Calculations on SiH2(NHtBu)2 adsorbed on β-Si3N4(0001) with 6.0 NH2 and 6.0 NH per nm² (coverage 0.67 per nm², intact) with r²SCAN+rVV10 yield a net Bader charge on the adsorbate of 0.00 e and a vacuum level shift on adsorption of 0.26 eV.